compound  space group  theory  remark  excess enthalpy over a mechanical mixture of P6/mmm WO3 and P6/mmm MoO3 [meV atom⁻¹]
orthorhombic W2MoO9  Cmmm  PBEsol+U  doubtful: it includes the strain energy of another functional's geometry  0.380
orthorhombic WMo2O9  Cmmm  LDA+U  doubtful: the cell and its end members may not have kept one structure  0.786